| compound | space group | case | functional | remark | result |
|---|---|---|---|---|---|
| AgGaSe$_2$ | P-4m2, No. 115 | neutral Ag on the Se site (Ag$_\text{Se}$), periodic cell with 32 atoms | r²SCAN | doubtful: the moment doesn't fit the electron count, so bands are partly filled on this k-mesh | net spin moment of the cell 0.778 μB; largest spin moment on one atom 0.092 μB |
| O$_2$Si | C2, No. 5 | Sb incorporated on the Si sublattice (Sb$_\text{Si}$) (site 4 of 4), with 5% antimony | PBEsol | - | net spin moment of the cell 1 μB; largest spin moment on one atom 0.196 μB |
| AlClH$_4$Na$_2$O$_4$ | P4/nmm, No. 129 | neutral Na on the Al site (Na$_\text{Al}$), periodic cell with 48 atoms | PBEsol+D3(BJ) | - | net spin moment of the cell 2 μB; largest spin moment on one atom 0.333 μB |
| O$_3$PbZr | Pbam, No. 55 | Ag incorporated on the Pb sublattice (Ag$_\text{Pb}$) (8-fold site), substitution level 1/8 | r2SCAN+rVV10 | - | net spin moment of the cell 1 μB; largest spin moment on one atom 0.161 μB |
| 2H-NbS$_2$ | P6$_3$/mmc, No. 194 | vanadium incorporated on the Nb sublattice, substitution level 1/8 | TASK | doubtful | net spin moment of the cell 3.831 μB |
| N$_2$NaTa | I-42d, No. 122 | neutral N vacancy (V$_\text{N}$), periodic cell with 32 atoms | r²SCAN | - | net spin moment of the cell 1 μB; largest spin moment on one atom 0.084 μB |
| AlBBaF$_2$O$_3$ | P-62c, No. 190 | As incorporated on the O sublattice (As$_\text{O}$), substitution level 1/18 | optPBE-vdW | - | net spin moment of the cell 1.002 μB; largest spin moment on one atom 0.363 μB |
| Mg2FeTaO6 | R3 | neutral Ta vacancy, 40-atom cell | PBEsol | not the ground state | net spin moment of the cell 15 μB; largest spin moment on one atom 3.799 μB |
| CoCr$_2$GaO$_6$ | R3, No. 146 | Ge incorporated on the Co sublattice (Ge$_\text{Co}$), substitution level 1/4 | PBEsol | - | net spin moment of the cell 25 μB; largest spin moment on one atom 2.473 μB |
| Ba$_2$O$_5$Sc$_2$ | Cm, No. 8 | F incorporated on the O sublattice (F$_\text{O}$) (4-fold site), substitution level 1/20 | r2SCAN+D3(BJ)-ATM | - | net spin moment of the cell 1 μB; largest spin moment on one atom 0.065 μB |
| AlCoNbRu | P4mm, No. 99 | neutral Al vacancy (V$_\text{Al}$) (site 2 of 3), periodic cell with 48 atoms | r2SCAN+rVV10 | not the ground state; doubtful | net spin moment of the cell 14.43 μB |
| N$_8$Si$_3$Zr$_3$ | R3, No. 146 | C incorporated on the N sublattice (C$_\text{N}$) (next to 3 Zr), substitution level 1/16 | LDA | - | net spin moment of the cell 0.999 μB; largest spin moment on one atom 0.188 μB |